DFT results

La6MoO12 [R-3]
functional: Boltzmann equation in r2SCAN
share of the lattice thermal conductivity that is tunnelling between modes at 300 K by the Boltzmann equation in r2SCAN: 14.91 %
ratio of the best direction's lattice thermal conductivity to the worst's at 300 K by the Boltzmann equation in r2SCAN: 1.25
lattice thermal conductivity in its worst direction at 300 K by the Boltzmann equation in r2SCAN: 2.73 W/(m K)
mean width of the phonons, as a share of their frequency, at 300 K by the Boltzmann equation in r2SCAN: 3.35 %
mean lattice thermal conductivity at 300 K by the Boltzmann equation in r2SCAN: 2.96 W/(m K)

HfW2O8 [C2/c]
functional: Boltzmann equation in r2SCAN
share of the lattice thermal conductivity that is tunnelling between modes at 300 K by the Boltzmann equation in r2SCAN: 18.62 %
ratio of the best direction's lattice thermal conductivity to the worst's at 300 K by the Boltzmann equation in r2SCAN: 1.38
lattice thermal conductivity in its worst direction at 300 K by the Boltzmann equation in r2SCAN: 1.96 W/(m K)
mean width of the phonons, as a share of their frequency, at 300 K by the Boltzmann equation in r2SCAN: 2.45 %
mean lattice thermal conductivity in r2SCAN at 300 K: 2.36 W/(m K)

chalcopyrite MgSnSb$_2$
functional: Boltzmann equation in r2SCAN+rVV10
share of the lattice thermal conductivity that is tunnelling between modes at 300 K by the Boltzmann equation in r2SCAN: 0.96 %
ratio of the best direction's lattice thermal conductivity to the worst's at 300 K by the Boltzmann equation in r2SCAN: 1.02
lattice thermal conductivity in its worst direction at 300 K by the Boltzmann equation in r2SCAN: 7.88 W/(m K)
mean width of the phonons, as a share of their frequency, at 300 K by the Boltzmann equation in r2SCAN: 0.92 %
mean lattice thermal conductivity at 300 K by the Boltzmann equation in r2SCAN: 7.92 W/(m K)
mean lattice thermal conductivity in r2SCAN with dispersion forces at 300 K in grains of 20 nm: 1.43 W/(m K)

KAgZrTe$_3$ [P2$_1$/m]
functional: Boltzmann equation in r2SCAN+rVV10
share of the lattice thermal conductivity that is tunnelling between modes at 300 K by the Boltzmann equation in r2SCAN: 12.66 %
ratio of the best direction's lattice thermal conductivity to the worst's at 300 K by the Boltzmann equation in r2SCAN: 3.64
lattice thermal conductivity in its worst direction at 300 K by the Boltzmann equation in r2SCAN: 0.48 W/(m K)
mean width of the phonons, as a share of their frequency, at 300 K by the Boltzmann equation in r2SCAN: 3.47 %
mean lattice thermal conductivity at 300 K by the Boltzmann equation in r2SCAN: 1.09 W/(m K)

Mg$_2$Si$_2$As$_3$P [C2]
functional: Boltzmann equation in r2SCAN
share of the lattice thermal conductivity that is tunnelling between modes at 300 K by the Boltzmann equation in r2SCAN: 0.32 %
ratio of the best direction's lattice thermal conductivity to the worst's at 300 K by the Boltzmann equation in r2SCAN: 1.08
lattice thermal conductivity in its worst direction at 300 K by the Boltzmann equation in r2SCAN: 17.09 W/(m K)
mean width of the phonons, as a share of their frequency, in r2SCAN at 300 K: 0.6 %
mean lattice thermal conductivity in r2SCAN at 300 K: 17.74 W/(m K)

stannite Cu2ZnSiTe4 [I-42m]
functional: Boltzmann equation in r2SCAN+rVV10
share of the lattice thermal conductivity that is tunnelling between modes at 300 K by the Boltzmann equation in r2SCAN: 1.00 %
ratio of the best direction's lattice thermal conductivity to the worst's at 300 K by the Boltzmann equation in r2SCAN: 1.25
lattice thermal conductivity in its worst direction at 300 K by the Boltzmann equation in r2SCAN: 8.03 W/(m K)
mean width of the phonons, as a share of their frequency, at 300 K by the Boltzmann equation in r2SCAN: 1.10 %
mean lattice thermal conductivity at 300 K by the Boltzmann equation in r2SCAN: 9.36 W/(m K)
mean lattice thermal conductivity in r2SCAN with dispersion forces at 300 K in grains of 20 nm: 2.068 W/(m K)

GeSi$_7$ [P$\bar{4}$3m]
functional: Boltzmann equation in r2SCAN
share of the lattice thermal conductivity that is tunnelling between modes at 300 K by the Boltzmann equation in r2SCAN: 0.00 %
ratio of the best direction's lattice thermal conductivity to the worst's at 300 K by the Boltzmann equation in r2SCAN: 1.00
lattice thermal conductivity in its worst direction at 300 K by the Boltzmann equation in r2SCAN: 68.61 W/(m K)
mean width of the phonons, as a share of their frequency, at 300 K by the Boltzmann equation in r2SCAN: 0.30 %
mean lattice thermal conductivity at 300 K by the Boltzmann equation in r2SCAN: 68.61 W/(m K)

NaBeAs [P6$_3$/mmc]
functional: Boltzmann equation in r2SCAN
share of the lattice thermal conductivity that is tunnelling between modes at 300 K by the Boltzmann equation in r2SCAN: 0.88 %
ratio of the best direction's lattice thermal conductivity to the worst's at 300 K by the Boltzmann equation in r2SCAN: 4.70
lattice thermal conductivity in its worst direction at 300 K by the Boltzmann equation in r2SCAN: 3.00 W/(m K)
mean width of the phonons, as a share of their frequency, at 300 K by the Boltzmann equation in r2SCAN: 1.23 %
mean lattice thermal conductivity in r2SCAN at 300 K: 10.4 W/(m K)

Sc$_2$SeS$_2$ [Immm]
functional: Boltzmann equation in r2SCAN
share of the lattice thermal conductivity that is tunnelling between modes at 300 K by the Boltzmann equation in r2SCAN: 1.46 %
ratio of the best direction's lattice thermal conductivity to the worst's at 300 K by the Boltzmann equation in r2SCAN: 1.73
lattice thermal conductivity in its worst direction at 300 K by the Boltzmann equation in r2SCAN: 7.43 W/(m K)
mean width of the phonons, as a share of their frequency, in r2SCAN at 300 K: 1.4 %
mean lattice thermal conductivity at 300 K by the Boltzmann equation in r2SCAN: 9.99 W/(m K)

ZnBe$_3$Se$_4$ [P$\bar{4}$3m]
functional: Boltzmann equation in r2SCAN
share of the lattice thermal conductivity that is tunnelling between modes at 300 K by the Boltzmann equation in r2SCAN: 0.64 %
ratio of the best direction's lattice thermal conductivity to the worst's at 300 K by the Boltzmann equation in r2SCAN: 1.00
lattice thermal conductivity in its worst direction at 300 K by the Boltzmann equation in r2SCAN: 28.81 W/(m K)
mean width of the phonons, as a share of their frequency, in r2SCAN at 300 K: 0.5 %
mean lattice thermal conductivity at 300 K by the Boltzmann equation in r2SCAN: 28.81 W/(m K)

CdZnTeSe [R3m]
functional: Boltzmann equation in r2SCAN
share of the lattice thermal conductivity that is tunnelling between modes at 300 K by the Boltzmann equation in r2SCAN: 1.05 %
ratio of the best direction's lattice thermal conductivity to the worst's at 300 K by the Boltzmann equation in r2SCAN: 1.13
lattice thermal conductivity in its worst direction at 300 K by the Boltzmann equation in r2SCAN: 6.41 W/(m K)
mean width of the phonons, as a share of their frequency, at 300 K by the Boltzmann equation in r2SCAN: 1.76 %
mean lattice thermal conductivity in r2SCAN at 300 K: 6.97 W/(m K)

Ca$_3$Sn$_2$O$_7$ [Cmc2$_1$]
functional: Boltzmann equation in r2SCAN
share of the lattice thermal conductivity that is tunnelling between modes at 300 K by the Boltzmann equation in r2SCAN: 13.46 %
ratio of the best direction's lattice thermal conductivity to the worst's at 300 K by the Boltzmann equation in r2SCAN: 1.29
lattice thermal conductivity in its worst direction at 300 K by the Boltzmann equation in r2SCAN: 4.11 W/(m K)
mean width of the phonons, as a share of their frequency, in r2SCAN at 300 K: 2.0 %
mean lattice thermal conductivity in r2SCAN at 300 K: 4.76 W/(m K)

CdBeTe$_2$ [Pna2$_1$]
functional: Boltzmann equation in r2SCAN+rVV10
share of the lattice thermal conductivity that is tunnelling between modes at 300 K by the Boltzmann equation in r2SCAN: 1.44 %
ratio of the best direction's lattice thermal conductivity to the worst's at 300 K by the Boltzmann equation in r2SCAN: 1.15
lattice thermal conductivity in its worst direction at 300 K by the Boltzmann equation in r2SCAN: 5.30 W/(m K)
mean width of the phonons, as a share of their frequency, at 300 K by the Boltzmann equation in r2SCAN: 0.80 %
mean lattice thermal conductivity in r2SCAN with dispersion forces at 300 K: 5.8 W/(m K)

Mg$_2$ZnSeS$_2$ [Cmc2$_1$]
functional: Boltzmann equation in r2SCAN+rVV10
share of the lattice thermal conductivity that is tunnelling between modes at 300 K by the Boltzmann equation in r2SCAN: 1.35 %
ratio of the best direction's lattice thermal conductivity to the worst's at 300 K by the Boltzmann equation in r2SCAN: 1.23
lattice thermal conductivity in its worst direction at 300 K by the Boltzmann equation in r2SCAN: 10.15 W/(m K)
mean width of the phonons, as a share of their frequency, at 300 K by the Boltzmann equation in r2SCAN: 1.02 %
mean lattice thermal conductivity at 300 K by the Boltzmann equation in r2SCAN: 11.11 W/(m K)

Cd$_4$MnTe$_5$ [I$\bar{4}$]
functional: Boltzmann equation in r2SCAN
share of the lattice thermal conductivity that is tunnelling between modes at 300 K by the Boltzmann equation in r2SCAN: 2.06 %
mean width of the phonons, as a share of their frequency, at 300 K by the Boltzmann equation in r2SCAN: 2.12 %

V$_2$SiO$_5$ [I4$_1$/amd]
functional: Boltzmann equation in r2SCAN
share of the lattice thermal conductivity that is tunnelling between modes at 300 K by the Boltzmann equation in r2SCAN: 9.40 %
mean width of the phonons, as a share of their frequency, at 300 K by the Boltzmann equation in r2SCAN: 2.11 %